compound & system & functional & remark & result \\
\hline
interstitial N atom at the commensurate interface between the Si-terminated (111) surfaces of CoSi$_{2}$ and 3C-SiC & one solute per 1.10 nm² of interface, lattice-matched at 9:13 surface cells with a 13.9° twist, mismatch strain of 1.5% and 1.5% taken up by SiC & r²SCAN & this method missed its lab check; an idealized interface, with no sites tried inside the SiC; includes a transfer of charge that parted faces wouldn't have & solute-induced change in the work of separation per solute atom in the Rice-Wang model, solute on the SiC side after fracture (negative = embrittling) -0.41 eV; ΔW$_{sep}$ (solute on the SiC fracture surface) -0.06 J/m2 \\
the gas-phase dissociative electron attachment e⁻ + IrH3 → IrH2⁻ + H & - & ωB97M-V//ωB97X-D3(BJ) & not checked against measurements; a ground state's spin is unsure & thermochemical threshold at 0 K 2.37 eV \\
gas-phase dissociative ionization e⁻ + Ru(chd)(CO)2 → Ru(chd)(CO) + CO⁺ + 2 e⁻ & chd: 1,3-cyclohexadiene & ωB97M-V//ωB97X-D3(BJ) & not checked against measurements & thermochemical threshold at 0 K 15.97 eV \\
CH$_{3}$C(C)O* + O* → CH$_{2}$C(C)O* + OH* step on the (321) surface of Mo & - & harmonic transition-state theory on r2SCAN+rVV10//rev-vdW-DF2 & the same calculation in rev-vdW-DF2 missed its lab check on barriers & log10 of the forward reaction rate per site in s⁻¹ at unit coverages and 200 °C -1.1; log10 of the forward reaction rate per site in s⁻¹ at unit coverages and 300 °C 1.2; log10 of the forward reaction rate per site in s⁻¹ at unit coverages and 400 °C 2.9; log₁₀(k_−1/s⁻¹), reverse step, per site with θ = 1 for each reacting adsorbate, T = 300 °C 6.8 \\
decomposition of adsorbed CNH$_{2}$ to adsorbed NH$_{2}$ and adsorbed atomic carbon over the Si-terminated (021) surface of C49-phase TiSi$_{2}$ (lattice constants a < c < b) & - & rev-vdW-DF2 & not checked against measurements & energy change of the surface reaction, each species adsorbed on its own -1.57 eV \\
gas-phase dissociative electron attachment e⁻ + SiMe(OH)2 → SiMe(OH)⁻ + OH & - & ωB97M-V//ωB97X-D3(BJ) & not checked against measurements & thermochemical threshold at 0 K 3.84 eV \\
missing O atom with F added, near the boundary of amorphous HfO$_{2}$ on amorphous InGaZn$_{4}$O$_{7}$ & at a depth of 2.7 Å in amorphous InGaZn$_{4}$O$_{7}$ from interface 1 & HSE & one site in one model; shallow levels aren't counted & equilibrium charge state over the entire bandgap of amorphous InGaZn$_{4}$O$_{7}$ 1 e \\
the gas-phase dissociative electron attachment e⁻ + SnBr3I → SnBr2I + Br⁻ & - & r2SCAN-D4//ωB97X-D3(BJ) & not checked against measurements & thermochemical threshold at 0 K -0.47 eV \\